[DFT (r2SCAN)] indium orthovanadate in I4₁/amd: net spin moment = 0.0 μB/atom